{"formula": "orthorhombic KNa7O4", "sg": "Imm2, no. 44", "xc": "DFT-PBEsol", "remark": "doubtful", "direction-averaged hole mass mh (harmonic mean) [m₀]": 4.360}
{"formula": "orthorhombic Al5NP3As", "sg": "Imm2, no. 44", "xc": "DFT-PBEsol", "effective mass of electrons [m₀]": 0.27}